Calculated properties

1. amorphous InGaZnO4 of low density (4.75 g/cm³), O atom (neighbours Zn at 1.98 Å (which has 4 O), In at 2.10 Å (4 O), Zn at 2.11 Å (4 O), In at 2.17 Å (5 O); 2.49 Å from the defect) at an O vacancy (charge +2; the missing O was bonded to 1 In, 1 Ga and 1 Zn; nearest metals Ga at 2.1 Å, In at 2.5 Å, Zn at 2.5 Å, In at 3.3 Å and Ga at 3.4 Å): r²SCAN (remark: such values missed their lab check; a learned potential made the glass) C_Q (e²qQ/h) of ¹⁷O -2.65 MHz, asymmetry parameter η of the electric field gradient tensor 0.81